r²SCAN run on Cs₂K₃NaI₆ (Cm) finished: mean distance from K to its 6 nearest neighbours = 3.551 Å, mean distance from Na to its 6 nearest neighbours = 3.377 Å
r²SCAN run on Cs₃K₂RbS₆ (Imm2) finished: mean distance from K to its 6 nearest neighbours = 3.358 Å